{"compound": "Si: the Si(001) surface with 1 B, 2 Cl and 3 Si added, structure 1f3cd5", "method": "PBEsol", "energy from the start [eV]": -2.24}